DFT results

strontium silver antimonide SrAg₄Sb₂ in R3̄m, rhombohedral, [112̄0] axis strained uniaxially by +2% by DFT-PBEsol (remark: without LO-TO splitting) => highest-frequency Γ mode without LO–TO splitting 149 1/cm
Si3C2 in Cm, -0.8% biaxial strain in the (001) plane by DFT (r2SCAN) (remark: without LO-TO splitting) => highest-frequency Γ mode without LO–TO splitting 949 1/cm
V3S2 in I4/mmm by optB88-vdW (remark: without LO-TO splitting) => highest-frequency Γ mode without LO–TO splitting 389 1/cm
cadmium mercury telluride Cd₇HgTe₈ in P3m1, trigonal by DFT (r2SCAN) (remark: without LO-TO splitting) => highest-frequency Γ mode without LO–TO splitting 161 1/cm